First-principles data

tetragonal Ba₂OSe (space group P4/nmm) | r2SCAN+rVV10 | highest phonon frequency: 457 cm-1 | highest longitudinal phonon frequency at gamma: 457 cm-1
orthorhombic Mg₆Ge₂Si (space group Immm) | HSE06+SOC | undoped conductivity over relaxation time (c, 300 K): 0.00028 ×10¹⁸ per Ω m s | undoped conductivity over relaxation time (c, 600 K): 0.088 ×10¹⁸ per Ω m s | undoped conductivity over relaxation time (c, 900 K): 0.78 ×10¹⁸ per Ω m s
rhombohedral IrTe₆Cl₃ (space group R3̄c), evaluated at temperature T = 300 K | r2SCAN+rVV10 | median speed (heat carriers along the worst direction): 1.1 km/s | median lifetime (heat carriers along the worst direction): 22 ps
CdSnSbP (space group I212121) | r2SCAN+rVV10 (remark: may be too low, without LO-TO splitting) | highest phonon frequency: 315 cm-1